DFT results

compound & system & functional & remark & transition level above valence band of 4H-SiC (-1/-2) [eV] \\
\hline
C on Si's site near the interface of nitrided SiO2 on the polar faces of 4H-SiC & 1.1 Å into the 4H-SiC from interface 2, the C face, (000-1), of 4H-SiC against nitrided SiO2, at a site bonded to 2 C + 2 N & HISS & one site in one model; the same calculation in HSE06 missed its lab check & 2.76 \\